Calculations on Sb on Si's site in Si2CN4 (space group Aea2) with r2SCAN (remark: this charge state isn't settled) yield a shortest Sb–N bond length, q = -3 of 2.04 Å and a Sb off-site displacement, q = -3 of 0.93 Å.
Calculations on Cu_Hf in monoclinic HfO₂ (charge 0, spin 1/2, about C1 symmetry, nucleus: Hf with 7 O at 2.04 to 2.25 Å, 3.49 Å from the atom with the most spin) with HSE06 (remark: a lower, rearranged state exists) yield a ∫(ρ↑ − ρ↓) dV over the atom's Voronoi cell of -0.001 electrons and a d-orbital spin population in the atom's PAW sphere of -0.001 electrons.
With ωB97M-V//ωB97X-D3(BJ), we obtain for the gas-phase dissociation WCl5(SMe2) → WCl5 + Me2S (remark: not checked against measurements) a bond dissociation energy (BDE) at 0 K of 0.97 eV.
With PBEsol, we obtain for amorphous-phase TiN (melt-quenched) (remark: one sample is partly crystalline; a learned potential made the glass) a mass density (ρ_m) of 4.80 g/cm³ and a volume change from the Fm-3m crystal with as many atoms (uncertain by 0.5 points or more) of 14.7 %.
Calculations on the reactant complex of the gas-phase oxidative addition Ir(C2H4)(acac) + H2O → IrH(C2H4)(acac)(OH) (singlet; acac: acetylacetonate) with PW6B95-D3(BJ)//ωB97X-D3(BJ) (remark: not checked against measurements) yield an enthalpy at 298 K with respect to the infinitely separated reactants of -106.3 kJ/mol.
With PBEsol, we obtain for La-substituted wurtzite GaN (16.7% cation-site substitution) ((0001) film at -3% biaxial strain, one quasi-random Ga40La8N48 cell, single domain) (remark: not checked against measurements) an elastic stiffness constant C11 of 271 GPa, an elastic stiffness constant C12 of 152 GPa, an elastic stiffness constant C13 of 114 GPa, an elastic stiffness constant C33 of 304 GPa and an elastic stiffness constant C44 of 54 GPa.
Calculations on the gas-phase dissociation Mo(CO)2(PMe3) → Mo(CO)(PMe3) + CO with B2GP-PLYP-D3(BJ)//ωB97X-D3(BJ) (remark: not checked against measurements; spin-contaminated) yield a bond dissociation energy (BDE) at 0 K of 2.93 eV.
Calculations on the reaction WO2Cl2* + H* → WO2Cl* + HCl* on Si-terminated tetragonal WSi2(112) with r2SCAN+rVV10//rev-vdW-DF2 (remark: this method puts whole depositions too far uphill) yield a reaction energy for separately adsorbed reactants and products of 1.03 eV.
Calculations on the Nᵢ–Nᵢ center in wurtzite GaN (charge +1, spin 1/2, about C1 symmetry, nucleus: N with 2 N at 1.34 to 1.40 Å and 1 Ga at 1.87 Å, part of the defect and with the most spin, mean of 2 alike) with HSE06 yield a ¹⁴N A-tensor eigenvalue of smallest magnitude of 1.15 MHz, a ¹⁴N A-tensor eigenvalue of intermediate magnitude of 1.77 MHz, a principal ¹⁴N hyperfine coupling constant of largest magnitude of 70.8 MHz and a core-polarization correction to the ¹⁴N Fermi-contact hyperfine coupling of -22.6 MHz.
Calculations on gaseous SiH(SH)⁻ (doublet, anion of: hydrido(sulfanyl)silicon) with ωB97X-D3(BJ) yield a distance from central Si to ligand H of 1.538 Å, a distance between the silicon and sulfur atoms of 2.259 Å and an angle between the Si–H and Si–S bonds of 90 °.
With r2SCAN-D4//ωB97X-D3(BJ), we obtain for gaseous Al(MeCp)Me2 (name: dimethyl(methylcyclopentadienyl)aluminium) (remark: not checked against measurements) a vertical ionization potential of 7.55 eV and an IE_ad of 7.42 eV.
With LAK on r2SCAN geometries, we obtain for an O atom (bonded to 1 In, 1 Ga and 2 Zn; 2.26 Å from the defect) at an O vacancy (charge 0; the missing O was bonded to 1 Ga and 3 Zn; nearest metals Zn at 2.1 Å, Zn at 2.1 Å, Zn at 2.5 Å, Ga at 2.6 Å and Ga at 3.1 Å) in amorphous In-Ga-Zn oxide (In:Ga:Zn = 1:3:6) (remark: such values missed their lab check; a learned potential made the glass; the sign means little, as η is near 1) a nuclear quadrupole coupling constant C_Q of ¹⁷O of 0.50 MHz.
Calculations on Cl at the fcc Cu Σ7(111) twist grain boundary (one solute atom per 1.16 nm²) with r2SCAN (remark: not checked against measurements) yield a ΔE_seg,FS from substitutional bulk Cu, solute in as-cleaved position, negative if bound of -3.12 eV.
Calculations on a (331) slab of NiSi₂ (fluorite structure, unreconstructed, terrace ending in a whole Si-Ni-Si layer, vicinal to (111), second lowest-energy edge termination in PBEsol at midway chemical potentials, whose least coordinated atom is Ni with 4 neighbours, with 1 fewer Si atom per period than the crystal and its terraces would have) with LDA on rescaled PBEsol geometries (remark: not checked against measurements) yield a γ_surf (chemical potentials midway between the pure elements' limits) of 1.66 J/m2.
Calculations on an In atom (bonded to 6 O at 2.06 to 2.53 Å) in In₂O₃ in the amorphous state (defect-free, quenched sample 4) with HSE06 on r2SCAN geometries (remark: such values missed their lab check, which had only other elements; a learned potential made the glass) yield a ¹¹⁵In quadrupole coupling C_Q (eQV_zz/h) of 238 MHz.
Calculations on the 11 non-hydroxyl O atoms (those within 4 Å of the defect) at interstitial H (charge +1; as a hydroxyl; nearest metals Zn at 2.3 Å, Zn at 2.4 Å, Zn at 2.5 Å, Zn at 2.6 Å and In at 2.7 Å) in a-In–Ga–Zn–O with cation ratio In:Ga:Zn = 1:1:4 with r2SCAN (remark: not checked against measurements; a learned potential made the glass; without the cell's charged background, about 0.2 eV higher per unit of positive charge) yield an average initial-state O 1s BE shift vs. the same atoms in the defect-free cell of 0.09 eV.
Calculations on a top Mg atom (originally bonded to 5 F) carrying 1 hfac (the surface has 1 F fewer) on MgF₂ (110) (1.58 nm² cell) with r2SCAN+rVV10 yield an atomic charge of Mg from Bader analysis of 1.80 e, a sum of the Bader charges of the ligands of -0.90 e, a Mg atom outward displacement of 0.11 Å, a shortest Mg–surface bond length of 1.98 Å and a number of surface bonds retained by the Mg atom of 5.
With PBE0-D3(BJ)//ωB97X-D3(BJ), we obtain for the dissociative ionization channel Fe(allyl)(g) + e⁻ → Fe⁺(g) + allyl(g) + 2 e⁻ (remark: not checked against measurements; a ground state's spin is unsure) a thermochemical reaction threshold ΔE(0 K) of 9.10 eV.
With r2SCAN+rVV10, we obtain for erbium-doped GaN, rocksalt phase, doping level 41.7% of cation sites (stress-free, one quasi-random Ga28Er20N48 cell) a V per cation of 23.85 Å3.
With r2SCAN on r2SCAN+rVV10 geometries, we obtain for the reaction Si-O + H2O → Si-OH + H-O of one molecule with one Si-O bond in densified amorphous SiO2 (at one 1.62 Å bond picked for a low transition state, with the attacked Si bonded to 4 O, and the leaving O to 2 Si at an angle of 138° to the bond) (remark: not checked against measurements; the glass is a bond-switching model) an energy of the pre-reaction complex relative to the gas-phase molecule and the bare glass of -0.28 eV.
Calculations on a layer of CH₃CH(CH₃)O adsorbed on the silicon/titanium-terminated (131) face of TiSi₂ in the C54 structure (indexed with a < b < c) (1.11 nm² cell) with rev-vdW-DF2 (remark: the surface itself rearranges; at best metastable in rev-vdW-DF2; a forced packing, past saturation; may be far too high, as forms that rebuild the surface were set aside) yield a Φ(θ = 7.2 nm⁻²) of 2.88 eV and an average net Bader charge on each adsorbate at 7.2 nm^-2 of -0.74 e.
With rev-vdW-DF2, we obtain for the elementary step SiBr₂* + * → SiBr* + Br* on tetragonal MoSi₂(112) with Si termination a Br–Si distance in the transition state, breaking bond of 2.45 Å, an imaginary frequency of the transition state (magnitude, rigid slab) of 29 cm⁻¹, a q_Bader(ads) at the TS of -0.33 e and a ZPE correction to the forward barrier of -0.01 eV.
With ωB97X-D3(BJ), we obtain for gaseous Ga(O2CH)3 (name: tris(formato)gallium) a Ga Hirshfeld charge of 0.60 e and a Hirshfeld charge on each formato ligand of -0.20 e.
With r2SCAN+rVV10, we obtain for single Re atom on freestanding monolayer 1H-MoS₂ with a V_Mo defect (where it lands) a Re Bader charge of 1.06 e, a minimum Re–S distance of 2.38 Å and a minimum Re–Mo distance of 3.18 Å.